Simulation summary

Calculations on Rh2GaAl (P4/mmm, no. 123) with r2SCAN yield a C_abs/V of a small sphere in water (400–700 nm) of 16 μm²/μm³ and a C_abs/V of a small sphere in water (700–1350 nm) of 7.9 μm²/μm³.
Calculations on Sc2Pt4ZnSi3 (P-4m2, no. 115) with r2SCAN yield an intensity reflection coefficient at 450 nm of 43 %, an intensity reflection coefficient at 550 nm of 46 %, an intensity reflection coefficient at 633 nm of 51 % and an intensity reflection coefficient at 650 nm of 52 %.
Calculations on Sr3MgP (Pm-3m, no. 221) with r2SCAN+rVV10 yield a dNN(Sr–P) of 2.95 Å and a dNN(Sr–Mg) of 4.17 Å.
Calculations on UTe2Cl2 (C2/m, no. 12) with r2SCAN+rVV10 yield a me* of 0.23 mₑ.